DFT results

DFT-PBEsol run on CoFe2Rh6Ti3 [#12] finished: density = 9.844 g/cm³, mean distance to the nearest neighbour = 2.595 Å, lattice constant a = 8.991 Å, lattice constant b = 5.398 Å, lattice constant c = 6.488 Å, β of the conventional cell = 93.46 °
DFT-PBEsol run on FeO8RbS2 [#147], neutral V(S), periodic cell with 36 atoms (remark: not the ground state; doubtful: two programs disagree under PBEsol) finished: net spin moment of the cell = 15 μB
DFT (LDA) run on dipotassium hexafluorozirconate (K2ZrF6) [#15] (remark: doubtful: it includes the strain energy of another functional's geometry) finished: formation energy = -3.64 eV/atom
r2SCAN+D3(BJ)-ATM run on Al6Ge2Rh6Si [#148] (remark: doubtful: it includes the strain energy of another functional's geometry) finished: formation energy = -0.77 eV/atom
DFT-r2SCAN run on α-ThSi2-type calcium disilicide, Hf(Ca), sublattice concentration 1/10 finished: density of states within about 0.4 eV of the Fermi level = 0.264 states/eV per atom
DFT-PBEsol run on Ba2O8Zr3 [#12] finished: formation energy = -3.34 eV/atom
HISS run on Ge3RuSr [#194], (10-10) slab, 10.6 Å thick film finished: density of states within about 0.2 eV of the Fermi level = 0.441 states/eV per atom
r2SCAN+SOC run on ordered Sn0.25Ge0.25Si0.5O2 [#10], Sb(Sn), sublattice concentration 1/4 (remark: doubtful: it includes the strain energy of another functional's geometry) finished: substitution energy = 3.07 eV
DFT-r2SCAN run on MgLaCuGa2 [I-4m2], (100) surface, 8.5 Å film finished: work function = 3.15 eV
PET-MAD-S 1.6 (machine-learned potential) run on Cu3SbSe4 [#215], Bi(Se), sublattice concentration 1/16 finished: substitution energy = 1.01 eV
DFT-HSE06 run on Al2CuGaIr2Ti3 [#38], neutral Ga(Ir), 27-atom supercell, elemental reference states (remark: doubtful: it includes the strain energy of another functional's geometry) finished: formation energy = 1.96 eV
rMS-RPBEl run on Te6TiZr2 [#12], 2D sheet, 2L finished: work function = 4.81 eV
rev-vdW-DF2 run on SnWMoSe3S3 [Cm] finished: volume = 21.4 Å³/atom
PET-OMat-S (machine-learned potential) run on In2SSe3Zn [#1], neutral Se(S), 35-atom supercell, elemental reference states finished: formation energy = 0.07 eV
PET-OMat-S (machine-learned potential) run on AuIn4Mg4Pd3Zr4 [#215] finished: transverse speed of sound in a polycrystal = 1.862 km/s, elastic Debye temperature = 230.6 K
v2-sregTM run on In3LaSc2 [#123], (110) slab, 10.2 Å thick film finished: density of states within about 0.2 eV of the Fermi level = 0.799 states/eV per atom